With PBE, we obtain for substitutional Ga on the Pb site in PbSi2N4 [I-42d] (1 of 4 replaced) a largest on-site spin moment of 0.056 Bohr magnetons.

With PBE, we obtain for substitutional Cd on the Sb site in cubic Ti3Sb (25% Cd doping) a unit cell dimension a of 5.224 Å, an avg. dopant–NN distance (12 neighbors) of 2.975 Å and a relative change in volume per atom of 0.254 %.

With SevenNet-0 (machine-learned potential), we obtain for F substituting for O (next to 2 Ga) in InGaO3 [Cm] (1 in 18) a substitution energy of -0.35 eV.

Calculations on substitutional S on the Bi site in La4BiSb3 [Pm-3m] (1 of 4 replaced) with MACE-MPA-0 (machine-learned potential) yield a substitution energy of -2.10 eV.

Calculations on PbGeCSi [P3m1] with LDA yield a B0 of 92 GPa.

With PET-OMAD-S (machine-learned potential), we obtain for neutral H at an interstitial site in normal spinel magnesium gallate (28-atom cell, μi = μi(pure element)) a ΔEf of 1.86 eV.

With revPBE, we obtain for Sc2MnS3 [Immm] (remark: not the ground state; doubtful: it includes the strain energy of another functional's geometry) an E_f of -1.34 eV/atom.

Calculations on the (010) MgCdZn2O4 surface [Amm2] (slab thickness = 8.0 Å) with PBE+D4 yield a work function φ of 4.99 eV.

With LDA, we obtain for a neutral Zn-on-In antisite (5-fold site) in CdZn2In2O6 [R3m] (44-atom cell, μi = μi(pure element)) (remark: doubtful: it includes the strain energy of another functional's geometry) a ΔEf of 1.47 eV.

Calculations on KLaTi2O6 [I-42m] with PBEsol yield an E_f of -3.14 eV/atom.

With r²SCAN, we obtain for In2Ga4ScAlO12 [P1] a hole effective mass (harmonic mean over directions) of 1.034 m_e.

Calculations on WMo3S5Se3 [Pm] with r2SCAN+rVV10 (remark: doubtful) yield an average electron effective mass of 0.68 m_e.

Calculations on a neutral Mg vacancy in β-MgCl2 [P-3m1] (under +1% of biaxial strain in the (0001) plane, 27-atom cell, Mg-rich) with r2SCAN+D3(BJ) yield a ΔEf of 8.74 eV.

With MACE-MPA-0 (machine-learned potential), we obtain for Sn3SSe2 [P-3m1] an average volume per atom of 26.8 Å3/atom.

Calculations on the (110) Rb2Se3 surface [Cmc21] (slab thickness = 18.7 Å) with PET-OMAD-S (machine-learned potential) yield a surface energy γ of 0.17 J m⁻².

With MACE-MPA-0 (machine-learned potential), we obtain for Ti2PtNiSi2 [P21/m] a lowest Γ-point phonon frequency excluding acoustic modes (imaginary reported as negative) of 96.67 cm^-1.

With PBEsol, we obtain for a neutral Ni-on-Co antisite in CoNi3 [I4/mmm] (Ni-rich limit, 32-atom supercell) a ΔEf of -0.05 eV.

Calculations on a (100) film of WMoSi4 (about 9 Å thick ({110} on the underlying tetragonal axes), with Ta for the outermost Mo) with PBE yield a work function φ of 4.10 eV.

With SevenNet-0+D3(BJ) (machine-learned potential), we obtain for Ge2CO2 [I-4m2] an E_f of -0.67 eV/atom.

Calculations on the (100) LiBeAs surface [P4/nmm] (slab thickness = 5.6 Å) with PBEsol yield a calculated energy band gap of 0.47 eV.

With PBEsol, we obtain for As substituting for Si in ThSiS [I4/mmm] (1 in 10) an electronic density of states near the Fermi level (within about 0.4 eV) of 0.244 states/eV per atom.

Calculations on substitutional S on the As site (next to 2 Ga and 2 In) in In2GaAs3 [I-4m2] (1 of 15 replaced) with PET-OMAD-S+D3(BJ) (machine-learned potential) yield a substitution energy of -0.72 eV.

Calculations on a neutral Te vacancy in Hf2SSe2Te [P3m1] (under +1.2% of biaxial strain in the (0001) plane (on the ordered crystal's own axes), 24-atom cell, from the pure elements) with LAK (remark: doubtful: it includes the strain energy of another functional's geometry) yield a ΔEf of 2.52 eV.

Calculations on a (110) slab of thortveitite (scandium disilicate) (slab thickness = 5.1 Å) with PBE yield a surface energy γ of 0.89 J m⁻².